Computed values

crystal & space group & theory & result \\
\hline
MgGaF5 & C2221 & r2SCAN & electrons per atom (filled shells, Ga 4s) 0.4; band centre from the valence band top (filled shells, Ga 4s) -5.06 eV; electrons per atom (filled shells, Ga 4p) 0.6; band centre from the valence band top (filled shells, Ga 4p) -3.02 eV; electrons per atom (filled shells, F 2p) 5.7; band centre from the valence band top (filled shells, F 2p) -1.57 eV \\
tetragonal MnMgSc₂C & P4/mmm, no. 123 & r2SCAN & electrons per atom (filled shells, Sc 3d) 2.0; band centre from the Fermi level (filled shells, Sc 3d) -1.59 eV; electrons per atom (filled shells, Mn 3d) 5.6; band centre from the Fermi level (filled shells, Mn 3d) -2.73 eV; electrons per atom (filled shells, C 2p) 3.6; band centre from the Fermi level (filled shells, C 2p) -3.02 eV \\
tetragonal AlHf₄Ge & I422, no. 97 & r2SCAN & electrons per atom (filled shells, Hf 5d) 3.0; band centre from the Fermi level (filled shells, Hf 5d) -1.36 eV; electrons per atom (filled shells, Al 3p) 2.4; band centre from the Fermi level (filled shells, Al 3p) -2.47 eV; electrons per atom (filled shells, Ge 4s) 1.2; band centre from the Fermi level (filled shells, Ge 4s) -9.06 eV \\
tetragonal Ga₉CoCe₂Ge₂ & P4/nmm, no. 129 & r2SCAN & electrons per atom (filled shells, Ge 4p) 2.5; band centre from the Fermi level (filled shells, Ge 4p) -3.05 eV \\
orthorhombic Ba₅Te₄I & Immm, no. 71 & r2SCAN+rVV10 & electrons per atom (filled shells, I 5p) 5.7; band centre from the Fermi level (filled shells, I 5p) -5.63 eV \\
orthorhombic FeCrMo & Imma, no. 74 & r2SCAN & electrons per atom (filled shells, Mo 4d) 5.3; band centre from the Fermi level (filled shells, Mo 4d) -2.54 eV; electrons per atom (filled shells, Cr 3d) 5.2; band centre from the Fermi level (filled shells, Cr 3d) -2.20 eV; electrons per atom (filled shells, Fe 3d) 6.7; band centre from the Fermi level (filled shells, Fe 3d) -2.77 eV \\
perovskite NiYbO₃ & P2₁/c, no. 14 & r2SCAN+U & electrons per atom (filled shells, Yb 5d) 1.1; band centre from the valence band top (filled shells, Yb 5d) -3.74 eV; electrons per atom (filled shells, Yb 4f) 13; band centre from the valence band top (filled shells, Yb 4f) -1.75 eV; electrons per atom (filled shells, Ni 3d) 8.1; band centre from the valence band top (filled shells, Ni 3d) -3.69 eV \\
orthorhombic Ga₂Sr₃Si₂ & Immm, no. 71 & r2SCAN & electrons per atom (filled shells, Ga 4s) 1.2; band centre from the Fermi level (filled shells, Ga 4s) -7.00 eV; electrons per atom (filled shells, Ga 4p) 2.6; band centre from the Fermi level (filled shells, Ga 4p) -2.83 eV; electrons per atom (filled shells, Si 3p) 3.7; band centre from the Fermi level (filled shells, Si 3p) -2.10 eV \\